We ran non-SCC DFTB (tight binding) on beta-quartz SiO₂ and found that its energy per atom referenced to the P41212 structure is 1.74 meV/atom.